| crystal | symmetry | system | functional | result |
|---|---|---|---|---|
| Co2P | Fm-3m | - | LDA | density of states within about 0.4 eV of the Fermi energy 0.719 states/eV per atom; G_H 124.3 GPa; VRH Young's modulus 321.9 GPa; maximum zone-centre vibrational frequency of the computational cell 452.5 cm^-1; Poisson's ratio from the Hill-averaged bulk and shear moduli 0.295; speed of sound (longitudinal, polycrystalline) 7.478 km/s |
| HgPb2Te4Zn | #10 | at 4.5 GPa | PBEsol | density of states within about 0.2 eV of the Fermi energy 0.276 states/eV per atom |
| MoPt3 | #221 | - | r2SCAN+SOC | density of states within about 0.2 eV of the Fermi energy 0.732 states/eV per atom; largest local spin magnetic moment μ_spin 1.669 μB; maximum on-site orbital magnetic moment (absolute value) 0.039 μB |
| Sc2SnSb | Cmcm | - | MACE-MPA-0 (machine-learned potential) | formation enthalpy -0.8 eV per atom |